Calculated properties

Task: estimate the HSE06 result for neutral Cu on the Mg site in Mg2Cu5Ga4 [No. 69] (33-atom cell).
Answer: D(E) averaged from about 0.4 eV below to about 0.4 eV above E_F 0.234 states/eV per atom

Task: estimate the SCAN+rVV10 result for orthorhombic copper germanate (remark: not the ground state).
Answer: maximum local spin moment 0.711 μB